perovskite BaTiO3 with 1 Sc for Ti and 1 F for O in 8 formula units (lowest arrangement found, stress-free, space group Cm, pseudocubic axes a ≤ b ≤ c) was studied in r²SCAN+rVV10 (remark: not checked against measurements; includes local shifts around the defects), where its mean polar displacement of Ti along a equals 0.085 Å, its mean polar displacement of Ti along b equals 0.085 Å and its mean polar displacement of Ti along c equals 0.151 Å.
Within PBEsol, Ruddlesden-Popper Sr5Ti4O13 with Sr-site Ba substitution (x = 1/2 per formula unit) (stress-relaxed, space-group P1, aristotype Ruddlesden-Popper axes labelled so that a ≤ b) (remark: not checked against measurements; functionals disagree on whether it's polar; includes local shifts around the defects) is found to have a mean polar displacement of Ti along a of 0.024 Å, a mean polar displacement of Ti along b of 0.026 Å and a mean polar displacement of Ti along c of 0.002 Å.
an anatase TiO2 supercell of 16 formula units containing 1 substitutional Zn (Ti site) and 1 interstitial Zn (minimum-energy arrangement among those tried, cell and ions relaxed to zero stress, Pmm2, a ≤ b along the undistorted anatase axes) was studied in r²SCAN+rVV10 (remark: not checked against measurements; functionals give different space groups; includes local shifts around the defects), where its mean polar displacement of Ti along a equals 0.000 Å, its mean polar displacement of Ti along b equals 0.000 Å and its mean polar displacement of Ti along c equals 0.005 Å.
Within r²SCAN+rVV10, (La + P)-doped rutile TiO2 (16-f.u. cell, Ti sites substituted with 1 La and 1 P) (most stable of the configurations tested, unstressed P1 structure, axes as in ideal rutile with a ≤ b) (remark: not checked against measurements; the rutile cell is partly reconstructed; the rutile cell can't hold a distortion that may lower it; undoped rutile TiO2 comes out much too soft; includes local shifts around the defects) is found to have a mean polar displacement of Ti along a of 0.056 Å, a mean polar displacement of Ti along b of 0.076 Å and a mean polar displacement of Ti along c of 0.078 Å.
anatase TiO2:Y,Mo (2 Y and 1 Mo at Ti sites, 16-formula-unit cell) (space group P1, fully optimized lattice, most stable atomic arrangement found, axes referred to ideal anatase with a ≤ b) was studied in r²SCAN+rVV10 (remark: not checked against measurements; includes local shifts around the defects), where its mean polar displacement of Ti along a equals 0.023 Å, its mean polar displacement of Ti along b equals 0.013 Å and its mean polar displacement of Ti along c equals 0.002 Å.
(Ta + Li)-doped rutile TiO2 (16-f.u. cell, Ti sites substituted with 3 Ta and 1 Li) (lowest-energy configuration in the search, zero-stress geometry, symmetry Cm, a ≤ b along the parent rutile axes) was studied in LDA (remark: not checked against measurements; the rutile cell can't hold a distortion that may lower it; functionals disagree on how polar it is; undoped rutile TiO2 comes out much too soft; includes local shifts around the defects), where its mean polar displacement of Ti along a equals 0.008 Å, its mean polar displacement of Ti along b equals 0.008 Å and its mean polar displacement of Ti along c equals 0.010 Å.
Ruddlesden-Popper Ba4Ti3O10 (stress-free, space group Fmm2, the ideal Ruddlesden-Popper cell's axes a ≤ b) was studied in PBEsol (remark: not checked against measurements), where its mean polar displacement of Ti along a equals 0.094 Å, its mean polar displacement of Ti along b equals 0.094 Å and its mean polar displacement of Ti along c equals 0.000 Å.
rutile TiO2 with 1 Y for Ti and 1 V for Ti in 16 formula units (lowest arrangement found, stress-free, space group Cm, the ideal rutile cell's axes a ≤ b) was studied in PBEsol (remark: not checked against measurements; the rutile cell can't hold a distortion that may lower it; its symmetry isn't settled; undoped rutile TiO2 comes out much too soft; includes local shifts around the defects), where its mean polar displacement of Ti along a equals 0.019 Å, its mean polar displacement of Ti along b equals 0.019 Å and its mean polar displacement of Ti along c equals 0.026 Å.
rutile TiO2 with 1 Pb for Ti and 2 F for O in 16 formula units (lowest arrangement found, stress-free, space group C2, the ideal rutile cell's axes a ≤ b) was studied in r²SCAN+rVV10 (remark: not checked against measurements; the rutile cell can't hold a distortion that may lower it; undoped rutile TiO2 comes out much too soft; includes local shifts around the defects), where its mean polar displacement of Ti along a equals 0.004 Å, its mean polar displacement of Ti along b equals 0.004 Å and its mean polar displacement of Ti along c equals 0.000 Å.
Within r²SCAN+rVV10, perovskite SrTiO3 with 1 Nd for Sr and 1 Al for Ti in 8 formula units (one quasi-random cell, stress-free, space group P1, pseudocubic axes a ≤ b ≤ c) (remark: not checked against measurements; omits the quantum motion that keeps real SrTiO3 non-polar; includes local shifts around the defects) is found to have a mean polar displacement of Ti along a of 0.006 Å, a mean polar displacement of Ti along b of 0.017 Å and a mean polar displacement of Ti along c of 0.018 Å.
BaTiO3 (perovskite, 8 f.u. cell, 1 Nb in place of Ti, 1 N in place of O) (most stable configuration found, fully relaxed, monoclinic Cm, pseudocubic a ≤ b ≤ c) was studied in PBEsol (remark: not checked against measurements; includes local shifts around the defects), where its mean polar displacement of Ti along a equals 0.084 Å, its mean polar displacement of Ti along b equals 0.084 Å and its mean polar displacement of Ti along c equals 0.144 Å.
Within r²SCAN+rVV10, rutile TiO2 with 1 Y for Ti and 1 interstitial Li in 16 formula units (lowest arrangement found, stress-free, space group P1, the ideal rutile cell's axes a ≤ b) (remark: not checked against measurements; the rutile cell can't hold a distortion that may lower it; undoped rutile TiO2 comes out much too soft; includes local shifts around the defects) is found to have a mean polar displacement of Ti along a of 0.011 Å, a mean polar displacement of Ti along b of 0.015 Å, a mean polar displacement of Ti along c of 0.008 Å and an ionic polarization from formal charges of 4.1 μC/cm².
anatase TiO2 with 1 Lu for Ti and 1 Ta for Ti in 16 formula units (lowest arrangement found, stress-free, space group Pm, the ideal anatase cell's axes a ≤ b) was studied in PBEsol (remark: not checked against measurements; includes local shifts around the defects), where its mean polar displacement of Ti along a equals 0.008 Å, its mean polar displacement of Ti along b equals 0.000 Å and its mean polar displacement of Ti along c equals 0.001 Å.
Al/Nb co-substituted Sr5Ti4O13 (Ruddlesden-Popper phase, 1 Al and 1 Nb replacing Ti in 2 f.u.) (minimum-energy arrangement found, unstressed, space group C2, Ruddlesden-Popper parent axes a ≤ b) was studied in LDA (remark: not checked against measurements; includes local shifts around the defects), where its mean polar displacement of Ti along a equals 0.000 Å, its mean polar displacement of Ti along b equals 0.000 Å, its mean polar displacement of Ti along c equals 0.006 Å and its ionic polarization from formal charges equals 0.2 μC/cm².
Within r²SCAN+rVV10, a periodic (111) heterostructure of alternating BaTiO3 and BaZrO3 perovskite layers (3 and 1 cation planes in turn, stress-free, space group Cm, pseudocubic axes a ≤ b ≤ c) (remark: not checked against measurements; functionals give different space groups) is found to have a mean polar displacement of Ti along a of 0.059 Å, a mean polar displacement of Ti along b of 0.066 Å and a mean polar displacement of Ti along c of 0.093 Å.
a (110) superlattice of perovskite BaTiO3 and CaTiO3 (1 and 1 cation planes in turn, stress-free, space group Amm2, pseudocubic axes a ≤ b) was studied in r²SCAN+rVV10 (remark: not checked against measurements; functionals give different forms of the perovskite cell), where its mean polar displacement of Ti along a equals 0.000 Å, its mean polar displacement of Ti along b equals 0.317 Å and its mean polar displacement of Ti along c equals 0.000 Å.
(Ga + W)-doped rutile TiO2 (16-f.u. cell, Ti sites substituted with 2 Ga and 1 W) (most stable configuration found, relaxed to zero stress, Fmm2, undistorted rutile cell axes a ≤ b) was studied in LDA (remark: not checked against measurements; undoped rutile TiO2 comes out much too soft; includes local shifts around the defects), where its mean polar displacement of Ti along a equals 0.000 Å, its mean polar displacement of Ti along b equals 0.000 Å, its mean polar displacement of Ti along c equals 0.008 Å and its ionic polarization from formal charges equals 2.3 μC/cm².